Simulation summary

Formula, System, Theory, Remark, Average length of the bonds undergoing the stretching vibration [Å]
amorphous SiO2 with 4.1 OH/nm², "band of the Si-O stretch of OH bonded to Si (mixed with the Si-O stretch of O bonded to Hf and Si; one mode per cell) at the reacting site before the step O-H* + (O)2HfCl2* → (O)3HfCl* + HCl (earlier: HfCl4 binds at O-H and loses Cl as HCl, then the grafted group loses Cl as HCl to another O-H), cell area 1.5 nm²", GGA-PBEsol, "one small patch, and a learned potential made the glass", 1.609